Simulation summary

1. barium zinc oxide Ba$_{2}$ZnO$_{3}$ (space group C2/c): r2SCAN formation energy -2.50 eV per atom
2. Pd7ZnAs2Te2 (space group I4/mmm), neutral Pd vacancy (10-fold site), 24-atom cell, from the pure elements: r2SCAN+rVV10 formation energy 1.66 eV
3. SnIn$_{4}$AlMn$_{6}$Zr (space group P-6m2): BEEF-vdW (remark: doubtful: it includes the strain energy of another functional's geometry) energy of mixing from ZrMn6AlSn5 and ZrMn6AlIn5 in the P-6m2 structure 18.21 meV/atom
4. intermetallic Nb$_{6}$RhAu (space group Pm-3), neutral Nb$_{\mathrm{Rh}}$, 32 atoms per supercell: r2SCAN+D3(BJ) density of states within about 0.4 eV of the Fermi level 0.874 states/eV per atom
5. SiO$_{2}$ (space group C2/c): r2SCAN+D3(BJ) calculated widest gap near the Fermi level 6.709 eV, calculated gap between filled and empty levels 6.709 eV [measured: SiO2 (quartz, P3121): band gap = 9.0 eV (approximate)]
6. CsFrH$_{2}$O$_{2}$ (space group Cm): r2SCAN bulk modulus 21 GPa
7. barium tungsten oxide BaW$_{2}$O$_{6}$ (space group C2/m), Nb$_{\mathrm{W}}$, 1 in every 8 substituted: r2SCAN+rVV10 (remark: doubtful: it includes the strain energy of another functional's geometry) substitution energy -2.01 eV
8. CrW$_{2}$TeO$_{12}$ (space group P1), neutral V$_{\mathrm{W}}$ (5-fold site), 32 atoms per supercell: DD-r2SCANH calculated widest gap near the Fermi level 3.321 eV, calculated gap between filled and empty levels 3.321 eV, net spin moment of the cell 6 μB, largest spin moment on one atom 1.774 μB